Computed values

OFR2 gives SrLa$_2$Se$_2$F$_4$ (space group I4/mmm) a hole effective mass m$_h$* harmonically averaged over directions of 0.570 m_0.